Computed values

- TcLi<sub>4</sub>H<sub>5</sub> (I4/m): r2SCAN first-neighbor distance r(Tc–H) 1.79 Å, first-neighbor distance r(Li–H) 1.92 Å